First-principles data

[r2SCAN] CaIrP (P2_13), (001) face, 6.1 Å film: mean distance to the nearest neighbour = 2.421 Å, distance between the film's outermost nuclei = 5.184 Å, shortest distance between two atoms = 2.187 Å
[PBEsol] BeHgS2 (R3m), neutral Hg vacancy, 28-atom cell: calculated widest gap near the Fermi level = 0.939 eV, calculated gap between filled and empty levels = 0.000 eV